DFT results

Within TASK, Ba$_{3}$HfMn$_{2}$O$_{9}$ [No. 164] (shear strain of +3% between the [0001] and [11$\bar{2}$0] directions) is found to have a largest spin moment on one atom of 3.081 μB.